Calculated properties

According to PBEsol, monoclinic Ag5 Ba2 S1 Sb1 Se5 in Cm, monoclinic (remark: doubtful) has an ε_∞ (isotropic average) of 11.47 and a zero-frequency electronic refractive index (directional average) of 3.386.
According to r2SCAN, Ti2NiAg in P4mm has a minimum optical phonon frequency ω_min at the Γ point (imaginary modes negative) of 137.8 1/cm.
According to MACE-MPA-0 (machine-learned potential), orthorhombic Co1 P1 Se1 in Pmn2₁, orthorhombic has a V/N of 15.0 Å³/atom.
According to PBEsol, rhombohedral Ca1 Ga1 Rh1 Sr1 in R3m, rhombohedral has a formation energy of -0.46 eV atom⁻¹.
According to PBEsol, Cs2CaBrClI2 in Immm has a Hill shear modulus of 6.62 GPa, a Hill-averaged Young's modulus of 17.36 GPa, a largest normal-mode wavenumber at the simulation cell's Brillouin-zone center of 253.4 1/cm, an enthalpy of mixing ΔH_mix from the I4/mmm end members Cs₂CaCl₂I₂ and Cs₂CaBr₂I₂ of 0.856 meV per atom, a polycrystalline Poisson's ratio ν (Hill average) of 0.312 and a polycrystalline longitudinal elastic wave velocity v_l of 2.493 km s⁻¹.
According to Stillinger-Weber (force field), triclinic Hg6 S2 Se1 Te3 in P1, triclinic has a V/N of 29.6 Å³/atom.
At the PBE0 level, CdBeZn2O4 in I-42m shows an elastic stiffness coefficient c33 of 152.2 GPa, an elastic stiffness coefficient c44 of 84.18 GPa, a polycrystalline Poisson's ratio ν (Hill average) of 0.338, a polycrystalline longitudinal elastic wave velocity v_l of 6.125 km s⁻¹, a transverse elastic wave velocity in the polycrystal of 3.032 km s⁻¹ and a Debye temperature from elastic constants of 453.7 K.
According to LDA, cubic Mg2 N1 Sc6 in Fm3̄m, cubic has a V/N of 19.8 Å³/atom.
According to PET-OMat-S (machine-learned potential), monoclinic Cd3 S2 Se1 Te1 Zn1 in Cm, monoclinic has a formation energy of -0.56 eV atom⁻¹.
According to WC, tetragonal Sb1 Sc1 Y1 in P4/nmm, tetragonal has a theoretical electronic band gap of 0.00 eV.
At the r2SCAN level, orthorhombic Ga1 Mg1 O4 Y1 in Imma, orthorhombic shows a formation energy of -2.85 eV atom⁻¹.
At the PBEsol level, Na2AgScCl6 in R-3 shows a formation energy of -1.70 eV atom⁻¹.
At the PBEsol level, Mg4CuAg in P4/mmm shows a V/N of 18.2 Å³/atom.
At the r2SCAN level, orthorhombic ordered ZnS₀.₇₅Se₀.₂₅ in Pmm2, orthorhombic shows a static k value of 8.8.
According to HSE06, trigonal N4 Nb1 Ta1 Ti2 in P3m1, trigonal has a theoretical electronic band gap of 0.00 eV.
According to SevenNet-0 (machine-learned potential), monoclinic Ag1 Rh1 Te4 in P2/m, monoclinic has a V/N of 27.1 Å³/atom.